Calculations on an added helium atom in amorphous MoN (in one cell, at the highest saddle of the easiest endless path, with nearby atoms Mo 1.77, N 1.93, Mo 2.24 Å away) with r2SCAN meta-GGA (remark: a learned potential made the glass) yield an AIM charge of He of -0.07 e, an approximate partial atomic volume of helium of 6.6 Å³ and a max. displacement u_max of the host atoms (reached by Mo) of 1.03 Å.
With r2SCAN meta-GGA, we obtain for an added helium atom in amorphous WN (in one cell, at the most stable site, with nearby atoms N 2.33, N 2.40, N 2.44, W 2.45, N 2.48, N 2.60, N 2.63, N 2.64, W 2.93, W 2.98, W 3.07, W 3.07, W 3.12 Å away) (remark: a learned potential made the glass) an AIM charge of He of -0.04 e, an approximate partial atomic volume of helium of 1.3 Å³ and a max. displacement u_max of the host atoms (reached by N) of 0.06 Å.